Relaxed structures from a DFT study of an O vacancy near the interface of orthorhombic HfO2(100) on amorphous SiO2

They can include metastable forms and reference structures, such as a clean host or a free molecule. Learned potentials proposed many of the starting structures, and made any amorphous part.

A reaction's end (H2Hf50O174Si37), relaxed in HSE06:
263
Lattice="11.2608 0 0 0.0512 11.2991 0 0 0 25.829" pbc="T T T"
O 9.643 7.965 0.002
O 11.159 10.218 0.038
O 6.724 1.06 0.108
O 2.874 5.999 0.175
O 4.931 7.631 0.228
O 9.279 1.885 0.258
O 0.336 6.759 0.324
O 7.235 8.842 0.266
O 4.895 4.158 0.391
O 2.446 10.91 0.387
Hf 9.069 4.102 0.931
Hf 2.394 1.831 0.952
Hf 1.086 4.951 0.955
Hf 3.543 9.282 1.087
Hf 11.243 8.568 1.191
Hf 5.883 2.786 1.319
Hf 4.618 5.857 1.304
Hf 6.801 10.685 1.251
Hf 10.415 0.608 1.43
Hf 8.192 7.376 1.399
O 8.748 10.708 1.746
O 4.221 1.616 1.782
O 10.856 3.69 1.833
O 6.55 6.201 1.875
O 1.843 8.431 1.893
O 0.931 1.093 2.446
O 7.654 3.325 2.389
O 2.003 3.392 2.424
O 5.303 10.058 2.392
O 8.847 5.588 2.565
O 4.138 7.881 2.646
O 9.876 7.906 2.552
O 6.458 1.018 2.7
O 3.191 5.569 2.659
O 10.983 10.192 2.669
O 0.705 6.119 2.938
O 5.276 4.024 2.993
O 7.47 8.644 2.98
O 3.008 10.693 3.022
O 9.752 1.627 3.098
Hf 4.585 0.519 3.592
Hf 0.246 2.842 3.604
Hf 7.021 5.102 3.63
Hf 2.401 7.299 3.61
Hf 9.225 9.663 3.706
Hf 7.907 1.81 4.006
Hf 3.41 4.061 4.009
Hf 10.251 6.28 4.009
Hf 5.623 8.563 3.957
Hf 1.25 10.838 3.975
O 3.48 1.972 4.457
O 10.286 4.226 4.508
O 5.794 6.507 4.472
O 1.236 8.757 4.499
O 8.056 11.064 4.522
O 0.495 1.291 5.01
O 7.259 3.561 5.03
O 9.515 8.081 5.043
O 5.032 10.325 5.008
O 2.726 5.81 5.108
O 1.659 3.543 5.202
O 8.421 5.812 5.194
O 3.915 8.06 5.239
O 10.659 10.345 5.245
O 6.139 1.302 5.294
O 9.111 2.03 5.742
O 4.647 4.26 5.703
O 0.159 6.521 5.714
O 6.907 8.804 5.672
O 2.441 11.059 5.712
Hf 2.272 1.802 6.261
Hf 9.047 4.079 6.273
Hf 4.535 6.332 6.262
Hf 0.052 8.606 6.254
Hf 6.805 10.861 6.265
Hf 10.301 0.636 6.598
Hf 5.814 2.875 6.647
Hf 1.34 5.124 6.645
Hf 8.064 7.407 6.583
Hf 3.618 9.652 6.599
O 10.878 3.969 7.142
O 6.373 6.221 7.103
O 1.893 8.535 7.12
O 4.085 1.757 7.186
O 8.617 10.803 7.165
O 0.806 1.149 7.577
O 9.841 7.942 7.627
O 5.368 10.22 7.63
O 7.586 3.438 7.687
O 3.125 5.654 7.675
O 8.71 5.683 7.813
O 4.241 7.96 7.836
O 10.975 10.186 7.802
O 6.474 1.166 7.937
O 1.959 3.391 7.908
O 0.744 6.249 8.329
O 7.479 8.548 8.318
O 9.721 1.747 8.405
O 5.219 3.948 8.406
O 3.043 10.797 8.364
Hf 4.695 0.659 8.937
Hf 0.147 2.896 8.918
Hf 6.892 5.208 8.891
Hf 2.474 7.427 8.853
Hf 9.172 9.708 8.859
Hf 1.196 10.809 9.141
Hf 10.144 6.398 9.166
Hf 7.879 1.931 9.32
Hf 3.388 4.039 9.332
Hf 5.658 8.687 9.272
O 1.186 8.754 9.637
O 5.66 6.601 9.671
O 10.199 4.336 9.754
O 3.515 1.957 10.032
O 8.23 11.227 9.959
O 0.618 1.259 10.09
O 2.712 5.85 10.226
O 9.532 8.149 10.222
O 5.129 10.452 10.216
O 10.642 10.361 10.339
O 7.24 3.706 10.366
O 8.357 5.955 10.399
O 3.844 8.208 10.509
O 6.142 1.458 10.571
O 1.634 3.557 10.596
O 6.958 8.933 10.944
O 4.622 4.352 11.009
O 11.267 6.574 10.962
O 9.066 2.205 11.122
O 2.181 10.826 11.107
Hf 4.416 6.434 11.414
Hf 0.102 8.651 11.404
Hf 2.097 1.567 11.524
Hf 8.963 4.258 11.49
Hf 6.671 10.93 11.633
Hf 9.871 0.404 11.664
Hf 1.24 5.295 11.801
Hf 8.18 7.543 11.833
Hf 5.798 3.041 12.03
O 6.331 6.406 12.137
O 10.892 4.052 12.221
O 1.787 8.225 12.29
Hf 3.276 9.519 12.347
O 0.179 1.481 12.597
O 8.378 11.055 12.598
O 3.017 5.776 12.824
O 9.869 8.125 12.875
O 10.922 10.273 12.924
O 3.353 0.848 12.972
O 8.708 5.762 12.999
O 5.994 1.266 13.061
O 4.559 7.765 13.137
O 5.159 10.333 13.054
O 7.256 3.847 13.183
Si 11.26 2.912 13.32
O 1.688 3.232 13.341
O 4.332 3.295 13.451
Si 6.041 7.264 13.548
O 7.256 8.273 13.538
Si 4.738 0.482 13.743
O 0.785 5.822 13.742
O 9.796 3.016 14.019
Si 10.321 9.218 14.009
Si 7.684 5.149 14.122
Si 2.263 6.056 14.299
O 2.712 9.792 14.259
Si 3.027 3.424 14.352
O 6.372 6.037 14.591
H 9.49 2.515 14.786
O 0.32 8.674 14.848
H 0.482 2.198 14.925
O 9.2 9.549 15.133
O 2.832 4.803 15.158
O 2.542 7.344 15.203
Si 1.889 8.825 15.231
O 4.77 0.638 15.371
O 2.853 2.285 15.495
O 8.497 4.962 15.513
O 0.464 0.102 16.059
Si 0.08 1.636 16.215
Si 4.131 1.787 16.34
O 9.707 1.712 16.375
O 9.476 7.261 16.41
O 5.11 3.087 16.507
Si 9.18 8.846 16.602
Si 9.359 5.679 16.682
O 1.8 9.326 16.802
O 10.758 4.863 16.885
O 7.557 2.91 17.249
Si 0.573 10.276 17.241
O 0.737 2.601 17.317
O 7.75 9.066 17.378
O 10.403 9.525 17.443
Si 8.831 2.077 17.716
Si 6.118 3.468 17.711
O 3.714 1.352 17.852
Si 11.118 3.768 18.039
O 6.205 5.035 18.122
O 8.728 5.486 18.15
O 8.361 0.749 18.48
O 0.808 11.223 18.54
O 9.813 2.984 18.624
Si 7.075 8.841 18.856
O 5.642 2.638 19.012
Si 7.4 5.732 19.004
O 7.329 7.308 19.247
O 5.47 8.982 19.163
Si 4.298 1.794 19.316
O 0.673 4.36 19.262
O 1.325 6.866 19.681
Si 8.477 0.027 19.924
O 7.79 9.898 19.852
Si 0.336 10.87 20.045
O 4.706 0.475 20.123
O 0.582 9.299 20.105
O 3.356 2.631 20.349
Si 1.182 5.403 20.349
O 10.056 11.136 20.305
O 7.513 5.039 20.448
O 3.115 8.687 20.417
Si 1.594 8.176 20.588
Si 4.719 8.733 20.597
O 2.639 5.033 20.893
O 1.076 0.434 21.127
O 7.885 0.987 21.059
O 5.109 4.348 21.163
O 5.215 7.383 21.338
Si 3.606 3.869 21.399
O 0.202 5.479 21.639
Si 4.714 0.129 21.708
Si 6.595 4.604 21.7
O 5.111 9.865 21.689
O 1.12 7.874 22.106
O 7.218 3.249 22.283
O 3.307 0.389 22.393
Si 7.251 1.651 22.362
O 5.778 1.022 22.522
Si 1.74 0.644 22.567
O 6.494 5.74 22.848
Si 0.469 6.564 22.823
Si 5.464 6.99 22.893
O 3.419 3.638 22.996
O 1.437 2.124 23.139
O 4.077 6.671 23.634
O 8.119 1.359 23.707
O 10.364 6.733 23.657
O 6.169 8.193 23.738
O 1.246 10.87 23.658
O 1.619 6.154 23.862
Si 2.55 2.842 24.12
Si 2.819 6.929 24.655
O 3.34 1.736 24.963
O 2.644 8.455 25.146
Si 7.92 1.893 25.205
Si 5.861 8.662 25.234
Si 1.144 11.056 25.242
Si 10.146 6.42 25.251
O 1.888 3.566 25.472
O 10.637 4.776 25.5
O 7.431 3.392 25.566
O 5.188 10.085 25.612
O 0.59 1.225 25.752
O 8.6 5.878 25.798
